First-principles data

Q: What does HISS give for the Hᵢ-S_{C} associate in 4H-SiC (at a cubic (k) C lattice site, total spin moment 0 μB in the +3 charge state and 1 μB in the +2 charge state) (remark: a lower electronic state was found; it has rearranged away from the named sites; one charge is never the lowest (negative U); the pair isn't bound at some charges; such values missed their lab check)?
A: The relaxation energy (charge +3, from the geometry of charge +2) is 3.04 eV.

Task: estimate the PBEsol ΔSCF on r2SCAN+rVV10 geometries result for a surface Ta atom (bonded to 5 O, and to O of the adsorbate; 1.9 Å below the adsorbate-free surface's top heavy atom) beside intact adsorbed EtOH on amorphous Ta₂O₅ with a surface OH density of 4.7 nm⁻² (at a coverage of 0.79/nm²) (remark: its lab check passed, but had no case like this; one small patch, and a learned potential made the glass; the surface is metastable, as it has a lower form; its calibration, in a metal, may not carry over; less sure for a transition metal in a compound).
Answer: core-level Ta 4f7/2 binding energy (from the vacuum level of the adsorbate-free surface, calibrated to one measured line) 30.81 eV